Simulation summary

crystal  space group  theory  magnetic moment per atom [μB per atom]
ThTaN<sub>3</sub>  No. 62  GGA-PBE  0.0